Pt$_3$CuAl$_6$ (P3m1), (11-20) slab, 6.3 Å thick film; HSE06 (remark: doubtful: it includes the strain energy of another functional's geometry); surface energy σ: 1.5 J m-2
cubic potassium hexafluorogermanate, (111) slab, 14.2 Å thick film; r²SCAN+rVV10; surface energy σ: 0.2 J m-2
Sc$_6$FeSe$_2$ (P-62m), (10-10) slab, 6.3 Å thick film; LDA (remark: doubtful: it includes the strain energy of another functional's geometry); surface energy σ: 1.0 J m-2
NpTe (neptunium monotelluride) (Fm-3m), (110) slab, 6.5 Å thick film; PBEsol+SOC; surface energy σ: 1.1 J m-2
FeBi$_2$F$_8$ (C2/m), (010) slab, 3.7 Å thick film; PBEsol; surface energy σ: 0.3 J m-2
GaB$_3$N$_3$P (P3m1), (11-20) slab, 7.2 Å thick film; PET-OMAD-S (machine-learned potential); surface energy σ: 0.2 J m-2
VMo$_2$B$_2$ (P4/mbm), (101) slab, 9.6 Å thick film; MS-B86bl (remark: doubtful: it includes the strain energy of another functional's geometry); surface energy σ: 3.6 J m-2
Mg$_3$RhPt$_2$ (P-3m1), (10-10) slab, 7.6 Å thick film; LDA (remark: doubtful: it includes the strain energy of another functional's geometry); surface energy σ: 2.0 J m-2
La2ScAg (P4mm), (110) surface, 20.1 Å film; r2SCAN; surface energy σ: 0.8 J m-2
IrRhZnGa (F-43m), (110) slab, 8.5 Å thick film; SevenNet-l3i5 (machine-learned potential); surface energy σ: 1.6 J m-2
MgRhPdZn (F-43m), (110) slab, 8.6 Å thick film; PBEsol; surface energy σ: 1.6 J m-2
LaTiO$_3$ (lanthanum titanium trioxide) (C2/m), (100) slab, 13.1 Å thick film; optB86b-vdW (remark: doubtful: it includes the strain energy of another functional's geometry); surface energy σ: 0.7 J m-2